Simulation summary

| compound | system | theory | remark | E$_{TS}$ vs. neutral site + free H atom [eV] |
|---|---|---|---|---|
| near-interface regular Si–O bond, a-Al$_{2}$O$_{3}$ on a-SiO$_{2}$ | 0.4 Å into the amorphous Al2O3 from interface 1, total charge 0, reaction: among the atoms of Si-O + a free H atom, a step that breaks Al-O, Al-O and Al-O and forms Al-O and O-H | r2SCAN meta-GGA | one path at one site in one model; a more direct path may be much lower; not checked against measurements | 1.52 |